crystal  system  functional  remark  rise of the departing fragment at a time of 109.7 fs [Å]  rise of the departing fragment at a time of 132.56 fs [Å]  rise of the departing fragment at a time of 155.92 fs [Å]  rise of the departing fragment at a time of 183.44 fs [Å]  rise of the departing fragment at a time of 214.03 fs [Å]  rise of the departing fragment at a time of 246.94 fs [Å]
fluorinated monoclinic HfO2(001), with 7.6 bridging F per nm², then modified (O replaced by 2 F: 0.9 per nm²)  recoil ejection of HfF3 from the surface, kick along the outward normal to the group HfF3 as a whole with ligands that it shared with its neighbours, which has 4 Hf-O and 3 F-Hf bonds to the surface and whose Hf lies 2.30 Å below the highest atom, 1.06 nm² cell at 0 K, one trajectory after a recoil of 23.94 eV, the departing fragment being the kicked atoms with any ligands that hung on them, less any that have broken away  r2SCAN molecular dynamics  may be off, as the trajectory didn't conserve energy well  3.51  4.04  4.53  5.02  5.52  6.05